crystal, space group, system, functional, result
BaSc2Pt2, I4/mmm, "v(Sc)^{0} center, 25-atom simulation cell", HSE06, density of states within about 0.4 eV of the Fermi energy 0.488 states/eV per atom
CdO (cadmium oxide), Fm-3m, "Gd(Cd) center, 1 in every 16 substituted", PBEsol, density of states within about 0.4 eV of the Fermi energy 0.039 states/eV per atom; spin polarization P close to the Fermi level -0.98 %; net magnetic moment of the simulation cell (spin only) 6.983 Bohr magnetons; largest on-site spin moment 6.776 Bohr magnetons